{"formula": "cubic TiRuNiAl", "sg": "F-43m", "xc": "PET-OMat-S (machine-learned potential)", "lowest optical phonon at the zone centre (negative if imaginary) [cm⁻¹]": 187.8}
{"formula": "ScNbO4", "sg": "Cmc21", "case": "+1.6% biaxial strain in the (001) plane", "xc": "PBEsol", "lowest optical phonon at the zone centre (negative if imaginary) [cm⁻¹]": -52.40}
{"formula": "tetragonal AgCuNiSnTe4", "sg": "I-4", "xc": "MACE-MPA-0 (machine-learned potential)", "lowest optical phonon at the zone centre (negative if imaginary) [cm⁻¹]": 46.26}
{"formula": "tetragonal AlInO2", "sg": "I4mm", "xc": "MACE-MPA-0 (machine-learned potential)", "lowest optical phonon at the zone centre (negative if imaginary) [cm⁻¹]": 180.8}
{"formula": "tetragonal Ga4PAs2Sb", "sg": "P-4m2", "xc": "PET-OMat-S (machine-learned potential)", "lowest optical phonon at the zone centre (negative if imaginary) [cm⁻¹]": 55.04}
{"formula": "cubic CrIr3", "sg": "Pm-3m", "xc": "PBEsol", "lowest optical phonon at the zone centre (negative if imaginary) [cm⁻¹]": 125.9}
{"formula": "cubic TiAuGa", "sg": "F-43m", "case": "on the lattice of HfAuGa", "xc": "HSE06", "lowest optical phonon at the zone centre (negative if imaginary) [cm⁻¹]": 154.9}
{"formula": "Sc2SeTe2", "sg": "R-3m", "case": "+1.5% shear strain between [1-100] and [11-20]", "xc": "rVV10", "lowest optical phonon at the zone centre (negative if imaginary) [cm⁻¹]": 50.29}
{"formula": "hexagonal La2Ni3Ge", "sg": "P-6m2", "xc": "r²SCAN", "lowest optical phonon at the zone centre (negative if imaginary) [cm⁻¹]": 73.72}
{"formula": "monoclinic ZrSn2S4Se2", "sg": "Cm", "case": "+1.5% biaxial strain in the (010) plane, other dimensions held", "xc": "HSE06+D3(BJ)", "lowest optical phonon at the zone centre (negative if imaginary) [cm⁻¹]": 40.93}
{"formula": "tetragonal Cs2YbCl4", "sg": "I4/mmm", "case": "-0.75% biaxial strain in the (001) plane", "xc": "PBEsol", "lowest optical phonon at the zone centre (negative if imaginary) [cm⁻¹]": 40.43}
{"formula": "hexagonal Hf2SiO", "sg": "P63/mmc", "xc": "r²SCAN", "lowest optical phonon at the zone centre (negative if imaginary) [cm⁻¹]": 60.61}
{"formula": "tetragonal MnAl", "sg": "P4/mmm", "xc": "MACE-MPA-0 (machine-learned potential)", "lowest optical phonon at the zone centre (negative if imaginary) [cm⁻¹]": 260.8}
{"formula": "orthorhombic Ga5P4Sb", "sg": "Imm2", "case": "+1% biaxial strain in the (100) plane, other dimensions held", "xc": "r²SCAN", "lowest optical phonon at the zone centre (negative if imaginary) [cm⁻¹]": 63.42}
{"formula": "orthorhombic Ca2FeO3", "sg": "Immm", "case": "on the lattice of Sr2FeO3", "xc": "HSE06", "remark": "doubtful", "lowest optical phonon at the zone centre (negative if imaginary) [cm⁻¹]": -122.9}
{"formula": "tetragonal MgAg2SnSe4", "sg": "P-42m", "case": "+3% uniaxial strain along [001], other dimensions held", "xc": "r²SCAN", "lowest optical phonon at the zone centre (negative if imaginary) [cm⁻¹]": 22.34}
{"formula": "tetragonal KCdPO4", "sg": "I-4", "xc": "MACE-MPA-0+D3(BJ) (machine-learned potential)", "lowest optical phonon at the zone centre (negative if imaginary) [cm⁻¹]": 43.67}
{"formula": "orthorhombic Ga3AlPAs3", "sg": "Pmm2", "case": "+0.75% uniaxial strain along [010]", "xc": "PBEsol", "lowest optical phonon at the zone centre (negative if imaginary) [cm⁻¹]": 67.05}
{"formula": "Sr5Se4Te", "sg": "Immm", "case": "+3.6% uniaxial strain along [001], other dimensions held", "xc": "r²SCAN", "lowest optical phonon at the zone centre (negative if imaginary) [cm⁻¹]": 58.26, "mean electronic relative permittivity": 4.771, "long-wavelength refractive index (mean over directions)": 2.184}
{"formula": "CoNi2Ga", "sg": "P4/mmm", "case": "-3% uniaxial strain along [001], other dimensions held", "xc": "HSE06", "remark": "doubtful", "lowest optical phonon at the zone centre (negative if imaginary) [cm⁻¹]": 159.3}
{"formula": "orthorhombic RbLiCl2", "sg": "Cmcm", "xc": "r²SCAN", "lowest optical phonon at the zone centre (negative if imaginary) [cm⁻¹]": 26.47, "mean electronic relative permittivity": 2.384, "long-wavelength refractive index (mean over directions)": 1.544}
{"formula": "cubic inverse perovskite Ca3GeO", "xc": "r²SCAN", "lowest optical phonon at the zone centre (negative if imaginary) [cm⁻¹]": 111.1}
{"formula": "orthorhombic Ag2CdSnSe2Te2", "sg": "Fmm2", "xc": "PET-MAD-S 1.6 (machine-learned potential)", "lowest optical phonon at the zone centre (negative if imaginary) [cm⁻¹]": 27.53, "mean lattice thermal conductivity at 300 K [W/(m K)]": 0.991, "mean lattice thermal conductivity at 300 K with a single isotope of each element [W/(m K)]": 0.995}
{"formula": "monoclinic Mg2Bi2O7", "sg": "C2/m", "xc": "HSE06", "lowest optical phonon at the zone centre (negative if imaginary) [cm⁻¹]": -86.28}
{"formula": "tetragonal KNaMg2Bi2", "sg": "P4mm", "xc": "HSE06", "lowest optical phonon at the zone centre (negative if imaginary) [cm⁻¹]": 57.22}
{"formula": "Au3In", "sg": "Pm-3m", "xc": "r²SCAN", "lowest optical phonon at the zone centre (negative if imaginary) [cm⁻¹]": 43.99, "electron-phonon coupling constant λ": 0.923, "electrons' mean free path at 300 K [nm]": 5.122}
{"formula": "RbKCdS2", "sg": "I-4m2", "xc": "PET-OMat-S (machine-learned potential)", "lowest optical phonon at the zone centre (negative if imaginary) [cm⁻¹]": -48.84}
{"formula": "rhombohedral KLaS2", "sg": "R-3m", "case": "-3% uniaxial strain along [1-100]", "xc": "r²SCAN", "lowest optical phonon at the zone centre (negative if imaginary) [cm⁻¹]": 95.16, "mean electronic relative permittivity": 4.376, "long-wavelength refractive index (mean over directions)": 2.092}
{"formula": "Ga3AlN3P", "sg": "P3m1", "xc": "PBEsol", "lowest optical phonon at the zone centre (negative if imaginary) [cm⁻¹]": 69.22}
{"formula": "tetragonal Ag2Au", "sg": "I4/mmm", "case": "+3% biaxial strain in the (001) plane", "xc": "PBEsol", "lowest optical phonon at the zone centre (negative if imaginary) [cm⁻¹]": 95.41}
{"formula": "orthorhombic Cu2GeS2Te", "sg": "Imm2", "case": "-1% uniaxial strain along [010]", "xc": "r²SCAN", "lowest optical phonon at the zone centre (negative if imaginary) [cm⁻¹]": 67.06}
{"formula": "wurtzite GaN", "sg": "P63mc", "case": "+2.25% shear strain between [1-100] and [11-20]", "xc": "PET-MAD-S 1.6 (machine-learned potential)", "lowest optical phonon at the zone centre (negative if imaginary) [cm⁻¹]": 140.5}